PbBiSe2 (space group R-3m) / DFT (r2SCAN) / E<sub>form</sub>: -0.37 eV per atom
NaAlBr<sub>4</sub> (space group I4<sub>1</sub>/a) / r²SCAN+rVV10 / E<sub>form</sub>: -1.44 eV per atom
V<sub>2</sub>OBr<sub>4</sub> (space group C2/m) / r²SCAN+rVV10 / E<sub>form</sub>: -1.56 eV per atom
α-RhBi<sub>2</sub> / DFT (r2SCAN) / E<sub>form</sub>: -0.22 eV per atom
α-PbF2 (space group Pnma) / hybrid DFT (HSE06) / E<sub>form</sub>: -2.38 eV per atom; vs expt.: formation enthalpy = -664 kJ/mol, or -2.294 eV/atom (orthorhombic)
CaS<sub>2</sub> (space group I4/mcm) / r²SCAN+D3 / E<sub>form</sub>: -1.63 eV per atom
TlSrBiCl<sub>6</sub> (space group Imm2) / r²SCAN+rVV10 / E<sub>form</sub>: -1.75 eV per atom
NaLiW2N2F8 (space group P-4m2) / DFT (PBE) / E<sub>form</sub>: -2.24 eV per atom
Li2AuZn (space group F-43m) / DFT (r2SCAN) / E<sub>form</sub>: -0.44 eV per atom
LaNb<sub>3</sub>Pb (space group P4/nmm) / DFT (r2SCAN) / E<sub>form</sub>: -0.17 eV per atom
NiSnS (space group Pca2<sub>1</sub>) / DFT (r2SCAN) / E<sub>form</sub>: -0.41 eV per atom
IBr<sub>2</sub>Cl (space group Pmma) / rev-vdW-DF2 / E<sub>form</sub>: -0.12 eV per atom
Bi<sub>2</sub>CI<sub>2</sub> (space group P-3m1) / r²SCAN+rVV10 / E<sub>form</sub>: 0.45 eV per atom
Sn<sub>3</sub>O<sub>4</sub> (space group C2/m) / optB86b-vdW / E<sub>form</sub>: -1.52 eV per atom
LaYBr<sub>2</sub> (space group P-3m1) / r²SCAN+rVV10 / E<sub>form</sub>: -1.42 eV per atom
Sc<sub>2</sub>NH (space group P3m1) / DFT (r2SCAN) / E<sub>form</sub>: -1.32 eV per atom